r²SCAN predicts that tetragonal Hf4PdGa in P4/mcc has a mean atomic volume of 19.6 Å³/atom.
r²SCAN gives hexagonal Ta3AlB8 in P6/mmm a real part of the dielectric function at 633 nm of -6.1 and an imaginary part of the dielectric constant at a wavelength of 633 nm of 23.